Calculated properties

PBE+D3(BJ) run on Y2C2IBr [Cm] finished: D(E) averaged from about 0.2 eV below to about 0.2 eV above EF = 0.289 states/eV per atom
r2SCAN+D3(BJ) run on In₂AsBi [P4mm, #99], freestanding sheet, 2 layers finished: D(E) averaged from about 0.2 eV below to about 0.2 eV above EF = 0.144 states/eV per atom
AM05 run on VMoH [Cm, #8] finished: D(E) averaged from about 0.2 eV below to about 0.2 eV above EF = 0.389 states/eV per atom, average Fermi velocity = 5.507 10⁵ m/s, shear modulus (VRH average) = 93.22 GPa, E_Hill = 247.5 GPa, Poisson's ratio (Voigt–Reuss–Hill average) = 0.327, isotropic aggregate VP = 6.750 km s⁻¹
PBE run on HfNi2Sb [P63/mmc], (10-10) surface, 11.0 Å film finished: D(E) averaged from about 0.2 eV below to about 0.2 eV above EF = 0.656 states/eV per atom
PBE run on Mn₃Sn [P6₃/mmc, #194] (remark: doubtful) finished: D(E) averaged from about 0.2 eV below to about 0.2 eV above EF = 0.857 states/eV per atom, spin polarization near the Fermi level = 7.56 %
LDA run on CrPtTe₂ [P-3m1, #164], (11-20) surface, 6.2 Å film finished: D(E) averaged from about 0.2 eV below to about 0.2 eV above EF = 0.687 states/eV per atom, max. atomic spin moment ms = 3.050 Bohr magnetons
PBE run on NaSn₂ [Fmmm, #69], (100) surface, 11.6 Å film (remark: doubtful) finished: D(E) averaged from about 0.2 eV below to about 0.2 eV above EF = 0.376 states/eV per atom
PBEsol run on RuPdGe2 [P21], (100) surface, 14.5 Å film finished: D(E) averaged from about 0.2 eV below to about 0.2 eV above EF = 0.306 states/eV per atom
PBEsol run on beta-Co, (110) surface, 4.9 Å film (remark: doubtful) finished: D(E) averaged from about 0.2 eV below to about 0.2 eV above EF = 3.426 states/eV per atom
PBEsol run on PtNi₂ [P-3m1, #164], (10-11) surface, 8.5 Å film finished: D(E) averaged from about 0.2 eV below to about 0.2 eV above EF = 1.618 states/eV per atom, spin polarization near the Fermi level = -65.94 %, max. atomic spin moment ms = 0.804 Bohr magnetons
r2SCAN run on BC8 Ge finished: D(E) averaged from about 0.2 eV below to about 0.2 eV above EF = 0.154 states/eV per atom
r2SCAN run on WPt [Pmma], (001) surface, 15.0 Å film finished: D(E) averaged from about 0.2 eV below to about 0.2 eV above EF = 0.715 states/eV per atom
LDA run on SbScSeTe2 [R3m] (remark: doubtful) finished: D(E) averaged from about 0.2 eV below to about 0.2 eV above EF = 0.020 states/eV per atom
PBE+D3(BJ) run on Ge₂MoCrTe₆ [R3, #146] finished: D(E) averaged from about 0.2 eV below to about 0.2 eV above EF = 0.346 states/eV per atom, spin polarization near the Fermi level = 9.73 %, max. atomic spin moment ms = 2.804 Bohr magnetons
PBEsol run on Zr₂NiZnGe₂ [Immm, #71], (010) surface, 5.7 Å film finished: D(E) averaged from about 0.2 eV below to about 0.2 eV above EF = 0.894 states/eV per atom
PBEsol run on Pt [Fm-3m, #225], (110) surface, 9.7 Å film finished: D(E) averaged from about 0.2 eV below to about 0.2 eV above EF = 1.785 states/eV per atom